Simulation summary

1. Fe3Ir2PdNi6 (Pmm2, no. 25): HSE06 net magnetization 1.43 μ_B/atom
2. CuIn2BiSe2 (I-4m2, no. 119): MACE-MPA-0 (machine-learned potential) C44 21.69 GPa, ν (Hill average) 0.355, longitudinal sound velocity v_l (polycrystalline) 3.248 km s⁻¹, transverse elastic wave velocity in the polycrystal 1.540 km s⁻¹, Debye temperature from elastic constants 166.6 K
3. AuBe5-type LuCu5: PET-MAD-S 1.6 (machine-learned potential) average volume per atom 13.7 Å3/atom
4. ZnAlSbSe (R3m): PBEsol C44 24.87 GPa, ν (Hill average) 0.285, longitudinal sound velocity v_l (polycrystalline) 4.411 km s⁻¹, transverse elastic wave velocity in the polycrystal 2.419 km s⁻¹, Debye temperature from elastic constants 271.5 K